First-principles data

Crystal  Case  Functional  Bader charge of the reacting W atom at the transition state [e]  Bader charge of the reacting C atom at the transition state [e]  Bader charge of the reacting H atom at the transition state [e]
bare W(110)  reaction Hf(OtBu)4 → C16H35HfO4* + H* (by C-H scission; Hf(OtBu)4 = tetrakis(tert-butoxo)hafnium) at a full inhibitor layer of butanal (bound by butanal → C4H7O* + ½ H2; 4.0 per nm²), less one molecule per cell,, 1.48 nm² cell  r2SCAN+rVV10  0.30  -0.25  -0.19